DFT results

- MgSc2SnSi (Pmc2_1): LAK formation energy -0.48 eV per atom
- Rh4P4Se3S (R3): HSE06 hybrid DFT formation energy -0.89 eV per atom